{"compound": "(111)-stacked superlattice of perovskite-structured SrZrO3 and BaZrO3", "system": "3 and 1 cation planes in turn, stress-free", "method": "HSE06 on r2SCAN+rVV10 geometries", "remark": "not checked against measurements", "E − 0.75 E(perovskite SrZrO3) − 0.25 E(perovskite BaZrO3) [meV per formula unit]": 44.4}